Crystal & Symmetry & System & Functional & Remark & Result & expt. \\
\hline
B2 RuV & - & Pt_V, 1 in 16 & DFT-r2SCAN & - & density of states within about 0.4 eV of the Fermi level 1.163 states/eV per atom & - \\
ZnSiO3 & Ibam & Sn substituting for Si, 8.33% Sn & DFT-PBEsol & - & lattice constant a 9.403 Å; lattice constant b 10.96 Å; lattice constant c 5.547 Å; mean distance from the doped site to its 4 nearest neighbours 1.917 Å; change in volume per atom 2.040 % & - \\
V4CrRh & P2/m & - & DFT-PBEsol & - & density of states within about 0.4 eV of the Fermi level 0.749 states/eV per atom & - \\
CrAsSe & Pca2₁, no. 29 & Asᵢ⁰, 24-atom cell & DFT-PBEsol & doubtful & calculated gap between filled and empty levels 0.000 eV & - \\
Nb4CoAs & P4/mcc & - & rMS-RPBEl & doubtful: it includes the strain energy of another functional's geometry & energy of formation -0.3 eV/atom & - \\
(110)-oriented SrNaAs surface & F4̄3m, no. 216 & 10.1 Å film & SOGGA & - & surface energy 0.6 J/m2 & - \\
SnCu₂SSe₂ & Cmc2₁, no. 36 & - & HISS & - & calculated band gap 0.8 eV & - \\
Ge8S3Se4Te & Cm & - & BEEF-vdW & doubtful: it relaxed to a cell whose proportions differ from the given one's by over 8% & calculated widest gap near the Fermi level 0.484 eV; calculated gap between filled and empty levels 0.484 eV & - \\
(112̄0)-oriented CrZnLa₂O₆ surface & R3̄, no. 148 & 8.3 Å film & DFT-r2SCAN & - & largest spin moment on one atom 1.729 μB & - \\
(001)-oriented IrNb₈ surface & Fmmm, no. 69 & 13.7 Å film & DFT (LDA) & doubtful: it includes the strain energy of another functional's geometry & surface energy 2.9 J/m2 & - \\
Cd2AlBiO6 & R3 & neutral Cd vacancy (site 1 of 2), 40-atom cell & PBEsol+D3(BJ) & - & net spin moment of the cell 1.999 μB; largest spin moment on one atom 0.144 μB & - \\
PdNbHf & P4/nmm, no. 129 & - & DFT-PBEsol & - & volume 18 Å³/atom & - \\
InGaSSe & Cm & sheet, 3 layers & rev-vdW-DF2 & doubtful & ionization energy 5.7 eV & - \\
(010)-oriented CdS surface & Pmmn, no. 59 & 6.4 Å film & DFT (LDA) & - & electron affinity 4.6 eV & CdS (P63mc): electron affinity = 4.5 eV \\
MgZn2 & C2/c & (001) surface, 12.1 Å film & DFT-r2SCAN & - & mean distance to the nearest neighbour 2.725 Å; distance between the film's outermost nuclei 9.974 Å; shortest distance between two atoms 2.700 Å & - \\
(010)-oriented AlCo₂Zr₂ surface & Immm, no. 71 & 15.6 Å film & OFR2 & - & density of states within about 0.2 eV of the Fermi level 0.852 states/eV per atom & - \\
MnFe2Al & I4/mmm & Bi substituting for Mn, 1 in 8 & DFT-PBEsol & - & net spin moment of the cell 2.007 μB; largest spin moment on one atom 2.214 μB & - \\
ZnYGeN₃ & Cc, no. 9 & V_N⁰ (next to 1 Ge, 2 Y and 1 Zn), 36-atom cell & DFT (LDA) & - & net spin moment of the cell 1 μB; largest spin moment on one atom 0.288 μB & - \\
Ti6PtTe2 & P-62m & - & DFT-PBEsol & - & energy of formation -0.6 eV/atom & - \\
Nb₂CuSe₆ & C2/m, no. 12 & nanosheet, 1 layer & vdW-DF-cx & doubtful: it includes the strain energy of another functional's geometry & energy of formation -0.5 eV/atom & - \\
La2PdZn4Ga3 & P-4m2 & neutral Zn interstitial, 30-atom cell, from the pure elements & PET-OMat-S (machine-learned potential) & - & defect formation energy 1.0 eV & - \\
Mo₃NbTi₄C₄ & R3m, no. 160 & V_C⁰ (next to 2 Mo, 1 Nb and 3 Ti), 24-atom cell & DFT-r2SCAN & - & mean outward shift of the defect site's first shell of neighbours 0.039 Å; largest shift of a host atom 0.236 Å & - \\
(110)-oriented AgAuSc surface & P4/mmm, no. 123 & 9.9 Å film & DFT-PBEsol & - & surface energy 1.3 J/m2 & - \\
NiTa2O6 & P42/mnm & Sn substituting for Ta, 1 in 8 & r2SCAN+rVV10 & - & net spin moment of the cell 7.013 μB; largest spin moment on one atom 1.683 μB & - \\
K3CaHP2O8 & C2/m & neutral Ca vacancy, 60-atom cell & DFT-HSE06 & - & calculated widest gap near the Fermi level 5.999 eV; net spin moment of the cell 2 μB; largest spin moment on one atom 0.217 μB & - \\
(010)-oriented Ga₃P₂As surface & Cc, no. 9 & 17.5 Å film & DFT-HSE06 & - & ionization energy 5.6 eV & - \\
BiTaO4 & P-1 & - & r2SCAN+rVV10 & - & energy of formation -2.5 eV/atom & - \\
(110)-oriented GaPt₄Sc₅ surface & P4/mmm, no. 123 & 7.0 Å film & DFT-HSE06 & - & calculated band gap 0.0 eV & - \\
SrAgVO4 & P21/m & neutral Sr vacancy, 28-atom cell & DFT-PBEsol & - & calculated widest gap near the Fermi level 2.312 eV; calculated gap between filled and empty levels 0.072 eV & - \\
AlGaRh₂Mn₂Ti₂ & P4̄m2, no. 115 & Al_Ga⁰, 32-atom cell, from the pure elements & r2SCAN+rVV10 & doubtful: it includes the strain energy of another functional's geometry & defect formation energy -0.6 eV & - \\
RhZnScO₄ & Imma, no. 74 & Ru_Rh, 1 in 4 & DFT (LDA) & - & net spin moment of the cell 1 μB; largest spin moment on one atom 0.664 μB & - \\
InNi₂U & Fm3̄m, no. 225 & - & DFT-HSE06 & doubtful: it includes the strain energy of another functional's geometry & energy of formation -0.1 eV/atom & - \\